Simulation summary

Li2CdGeSe2Te2 (space group #42)
functional: r²SCAN
lattice parameter along the a axis: 8.420 Å
lattice constant b: 8.734 Å
c lattice constant: 12.05 Å
crystal density: 4.587 g/cc
avg. NN distance r_NN: 2.515 Å

RbCuWO4 (space group #82), biaxial ε_∥ = +3%, (001) plane
functional: r²SCAN
energy difference ΔE with respect to the unstrained lattice: 4.581 meV per atom
average in-plane stress (tensile positive): 1.394 GPa